First-principles data

Compound	Space group	Case	Theory	Remark	Result
BaW4O12	Im-3m, #229	N_O, 1 in every 24 substituted	r2SCAN meta-GGA	-	lattice constant a 7.729 Å; doped-site bond distance d_avg, averaged over the 2 nearest neighbours 1.885 Å; volume change per atom 0.261 %
MoRu2Ni2	I4mm, #107	-	r2SCAN meta-GGA	-	lattice constant a 2.629 Å; lattice parameter c 18.44 Å
ordered MoS0.75Te1.25	P1, #1	Se_S (site 1 of 3), 1 in every 6 substituted	r²SCAN+rVV10	-	lattice constant a 3.409 Å; lattice parameter b 5.895 Å; lattice parameter c 14.12 Å; doped-site bond distance d_avg, averaged over the 3 nearest neighbours 2.566 Å; volume change per atom 0.778 %
YZn4Ga2	Cmmm, #65	-	r2SCAN meta-GGA	-	lattice constant a 4.064 Å; lattice parameter b 14.42 Å; lattice parameter c 4.031 Å; density ρ 6.886 g cm⁻³; average nearest-neighbor distance ⟨dNN⟩ 2.579 Å; shortest interatomic contact 2.428 Å
MnCo7	Fm-3m	-	r2SCAN meta-GGA	-	lattice constant a 7.098 Å
BaMg2AuSi	I4mm, #107	-	r2SCAN meta-GGA	-	lattice constant a 4.580 Å; lattice parameter c 11.67 Å; density ρ 5.577 g cm⁻³; average nearest-neighbor distance ⟨dNN⟩ 2.846 Å; shortest interatomic contact 2.603 Å
Hf2TiN3	P2_1/m, #11	-	r2SCAN meta-GGA	-	lattice constant a 5.444 Å; lattice parameter b 3.149 Å; lattice parameter c 7.683 Å
LiPdH	P4/mmm, #123	-	r2SCAN meta-GGA	-	lattice constant a 2.777 Å; lattice parameter c 3.924 Å; density ρ 6.275 g cm⁻³; average nearest-neighbor distance ⟨dNN⟩ 1.963 Å; shortest interatomic contact 1.962 Å
Ge3N4	I4_1/amd, #141	Nb_Ge (4-fold site), 1 in every 12 substituted	r2SCAN meta-GGA	-	lattice constant a 5.863 Å; lattice parameter c 8.314 Å; doped-site bond distance d_avg, averaged over the 4 nearest neighbours 1.983 Å; volume change per atom 2.769 %
2H-SnS2	-	Pd_Sn, 1 in every 9 substituted	r²SCAN+rVV10	-	lattice constant a 3.640 Å; lattice parameter c 5.948 Å; doped-site bond distance d_avg, averaged over the 6 nearest neighbours 2.413 Å; volume change per atom -1.397 %
mitrofanovite Pt3Te4	-	Cd_Pt (next to 3 Pt and 3 Te), 1 in every 12 substituted	r2SCAN meta-GGA	-	lattice constant a 4.035 Å; lattice parameter c 37.11 Å; doped-site bond distance d_avg, averaged over the 6 nearest neighbours 2.816 Å; volume change per atom 1.744 %
CuFeCoGe2	P2/c	Ni substituting for Cu, 1 in 6	r2SCAN meta-GGA	-	lattice constant a 3.860 Å; lattice parameter b 6.604 Å; lattice parameter c 4.903 Å; doped-site bond distance d_avg, averaged over the 12 nearest neighbours 2.559 Å; volume change per atom -0.357 %
SnGe2SiO8	P2/m	-	r2SCAN meta-GGA	-	lattice constant a 4.414 Å; lattice parameter b 2.909 Å; lattice parameter c 8.950 Å
Li6CoO4	P42/nmc	Cd substituting for Li (site 2 of 2), 1 in 24	HSE06 hybrid DFT	-	lattice constant a 6.579 Å; lattice parameter c 4.676 Å; doped-site bond distance d_avg, averaged over the 4 nearest neighbours 2.301 Å; volume change per atom 3.896 %
GdPdSb	P63mc	-	GGA-PBEsol	-	lattice constant a 4.559 Å; lattice parameter c 7.357 Å; density ρ 9.668 g cm⁻³; average nearest-neighbor distance ⟨dNN⟩ 2.798 Å; shortest interatomic contact 2.728 Å
Fe2PtPdNi8	P4/mmm	-	r2SCAN meta-GGA	-	lattice constant a 3.646 Å; lattice parameter c 10.49 Å
V5Al	C2/m, #12	Ta_V (site 2 of 3), 1 in every 20 substituted	r2SCAN meta-GGA	-	lattice constant a 4.329 Å; lattice parameter b 12.47 Å; lattice parameter c 3.068 Å; doped-site bond distance d_avg, averaged over the 14 nearest neighbours 2.818 Å; volume change per atom 1.635 %
NiIn6	P4/mmm, #123	Pb_In (site 3 of 3), 1 in every 24 substituted	r2SCAN meta-GGA	doubtful: the cells may differ in a second way, such as a distortion that only some of them made, so their differences needn't come from the stated change	lattice constant a 4.441 Å; lattice parameter c 8.404 Å; volume change per atom 1.440 %
BaMnP2Se8	P-3	-	r2SCAN meta-GGA	-	lattice constant a 6.225 Å; lattice parameter c 9.045 Å; density ρ 4.846 g cm⁻³; average nearest-neighbor distance ⟨dNN⟩ 2.355 Å; shortest interatomic contact 2.160 Å
Ag6ZnGa5	C2/m, #12	-	r2SCAN meta-GGA	-	lattice constant a 9.122 Å; lattice parameter b 8.963 Å; lattice parameter c 5.029 Å; density ρ 8.730 g cm⁻³; average nearest-neighbor distance ⟨dNN⟩ 2.792 Å; lattice angle β of the conventional cell 100.9 deg
Al7As5Sb2	I-4m2, #119	P_Sb, 1 in every 4 substituted	r2SCAN meta-GGA	-	lattice constant a 4.081 Å; lattice parameter c 40.35 Å; doped-site bond distance d_avg, averaged over the 4 nearest neighbours 2.402 Å; volume change per atom -2.616 %
In7As2Sb5	P1	Sn substituting for In (site 1 of 7), 1 in 14	r2SCAN meta-GGA	-	lattice constant a 4.572 Å; lattice parameter b 10.19 Å; lattice parameter c 11.18 Å; doped-site bond distance d_avg, averaged over the 4 nearest neighbours 2.856 Å; volume change per atom 0.919 %
SrLaAgSSe2	Cmcm, #63	-	r2SCAN meta-GGA	-	lattice constant a 4.272 Å; lattice parameter b 13.73 Å; lattice parameter c 10.85 Å
SrGeOSe2	P212121	-	HSE06 hybrid DFT	-	lattice constant a 4.770 Å; lattice parameter b 8.379 Å; lattice parameter c 12.73 Å